{"formula": "Ca10V3O12(PO4)3F2", "sg": "P-6", "case": "(0001) facet, a half-occupied layer of Ca termination above 3 O and Ca3V3O6F, from the bulk band edges", "xc": "DFT-HSE06", "ionization energy [eV]": 7.39}
{"formula": "ScSiSe3", "sg": "R-3", "case": "Se vacancy, in the growth that favours it most", "xc": "r²SCAN+rVV10 with HSE06 band edges", "formation energy with Fermi level at valence band top (charge +2) [eV]": 0.59, "formation energy with Fermi level at valence band top (charge +1) [eV]": 1.49, "formation energy with Fermi level at valence band top (charge 0) [eV]": 2.40}
{"formula": "corundum (aluminum(III) oxide)", "case": "(Cl_O–Zr_Al) defect complex", "xc": "DFT-HSE06", "remark": "some electrons of Cl_O–Zr_Al(-3) may be the host's own", "net spin moment (charge -3) [μB]": 1}
{"formula": "GeSi3", "sg": "P-4m2", "case": "(101) surface, ending in half a plane of Si over GeSi, from the bulk band edges", "xc": "DFT-HSE06", "ionization energy [eV]": 5.43}
{"formula": "InWO4", "sg": "P21/c", "case": "(11-1) facet, O termination above O and In2W2O4", "xc": "r²SCAN+U", "surface energy [J/m2]": 0.75}
{"formula": "3R-molybdenum(IV) selenide", "case": "As_Se, site 3a at 0 0 0.42", "xc": "DFT-HSE06", "transition level above valence band (0/-1) [eV]": 0.08, "transition level below conduction band (0/-1) [eV]": 1.33}
{"formula": "ordered In0.875Al0.125P", "sg": "F-43m", "case": "Mg_Al", "xc": "r²SCAN+rVV10 with HSE06 band edges", "transition level above valence band (0/-1) [eV]": 0.06, "transition level below conduction band (0/-1) [eV]": 1.64}
{"formula": "C2H4CuN8O2", "sg": "P-1", "case": "(100) surface, ending in H over 2 N", "xc": "r²SCAN+rVV10", "surface energy [J/m2]": 0.28}
{"formula": "ZnBe2S3", "sg": "Fdd2", "case": "Be_i", "xc": "DFT-HSE06", "remark": "further charges may be stable", "transition level above valence band (+2/+1) [eV]": 3.25, "transition level below conduction band (+2/+1) [eV]": 0.85, "transition level above valence band (+1/0) [eV]": 3.36, "transition level below conduction band (+1/0) [eV]": 0.74, "transition level above valence band (0/-2) [eV]": 3.55, "transition level below conduction band (0/-2) [eV]": 0.55}
{"formula": "Hg(OH)F", "sg": "P212121", "case": "(100) surface, ending in H over O, F and 2 Hg", "xc": "DFT-r2SCAN", "outer atoms move out from slab middle (H) [Å]": -0.59}
{"formula": "Sr2GeSe4", "sg": "Ama2", "case": "Se_Ge", "xc": "r²SCAN+rVV10 with HSE06 band edges", "transition level above valence band (-1/-2) [eV]": 1.87, "transition level below conduction band (-1/-2) [eV]": 0.83}
{"formula": "Ruddlesden-Popper K3Cu2F7", "case": "(101) facet, a half-occupied layer of F termination above CuF, F and K", "xc": "DFT-r2SCAN", "tensile surface stress averaged over directions [N/m]": -0.1}